Calculated properties

Task: estimate the DFT (LDA) result for antimony at the tin position (Sb_Sn) (site 1 of 3) in Sn3Si5 (R3m) (+1.6% equibiaxial strain parallel to (0001), Sb doping level 16.7%).
Answer: mean density of states in a window of roughly ±0.4 eV centred on EF 0.210 states/eV per atom

Q: What does DFT-PBE give for MnCoP (Pnma)?
A: The mean density of states in a window of roughly ±0.4 eV centred on EF is 0.494 states/eV per atom, the spin polarisation of the electronic states near the Fermi level is -19.77 % and the maximum local spin moment is 2.678 μB.

Q: What does DFT (r2SCAN) give for chlorine at the sulfur position (Cl_S) (next to 1 Nb and 2 Ta) in a sheet of Ta3NbS8 (1/24 substitution) (remark: doubtful)?
A: The mean density of states in a window of roughly ±0.4 eV centred on EF is 0.501 states/eV per atom.

Task: estimate the DFT-PBEsol result for a neutral Cu-on-Al antisite (site 3 of 3) in CuAl6 (C2/m) (35-atom cell).
Answer: mean density of states in a window of roughly ±0.4 eV centred on EF 0.397 states/eV per atom

Q: What does DFT (LDA) give for InGaPSb (R3m)?
A: The mean density of states in a window of roughly ±0.4 eV centred on EF is 0.168 states/eV per atom.

Task: estimate the DFT (r2SCAN) result for Ba3HfPb2O9 (P4/mmm).
Answer: mean density of states in a window of roughly ±0.4 eV centred on EF 0.030 states/eV per atom

Task: estimate the DFT (LDA) result for gallium at the silicon position (Ga_Si) (site 1 of 5) in GeSi5C5Sn (P3m1) (1/15 substitution).
Answer: mean density of states in a window of roughly ±0.4 eV centred on EF 0.102 states/eV per atom

Q: What does DFT (r2SCAN) give for LaRu3Si2 (P6/mmm) (remark: doubtful: it relaxed to a cell whose proportions differ from the given one's by over 8%)?
A: The mean density of states in a window of roughly ±0.4 eV centred on EF is 0.394 states/eV per atom.

Q: What does DFT-PBEsol give for TiSi2 (C2/c)?
A: The mean density of states in a window of roughly ±0.4 eV centred on EF is 0.281 states/eV per atom.

Q: What does DFT (r2SCAN) give for Na2In3Pb3 (Pmmm)?
A: The mean density of states in a window of roughly ±0.4 eV centred on EF is 0.469 states/eV per atom.

Q: What does optB88-vdW give for Hf substituting for Ti (site 2 of 3) in Ti4Nb3Al9 (P4/mmm) (1 in 8)?
A: The mean density of states in a window of roughly ±0.4 eV centred on EF is 0.626 states/eV per atom.

Q: What does DFT (r2SCAN) give for a neutral tantalum vacancy defect (Vac_Ta) (site 1 of 2) in TaC (P6_3mc) (32-atom host supercell)?
A: The mean density of states in a window of roughly ±0.4 eV centred on EF is 0.347 states/eV per atom.